Calculated properties

At the hybrid DFT (HSE06) level, O-vacancy defect near the interface of an amorphous SiO2 film on amorphous InGaZnO4 (model #2) (0.5 Å into the a-InGaZnO4 from interface 1) (remark: one site in one model; shallow levels aren't counted; includes a wider rearrangement of the stack; a lower structure may be missing) shows a thermodynamically stable charge state for all Fermi levels in the gap of amorphous InGaZnO4 of 2 e.